Crystal	Space group	Method	Compression modulus [GPa]	expt.
ScTi2N2	Immm	GGA-PBEsol	182	-
B2NP	Pmc21, no. 26	PET-OMAD-S (machine-learned potential)	221	-
strontium selenide Sr2Se3	I41md, no. 109	GGA-PBEsol	39	-
zirconium orthogermanate	I41/amd, no. 141	GGA-PBEsol	205	ZrGeO4 (I41/a): bulk modulus = 238 GPa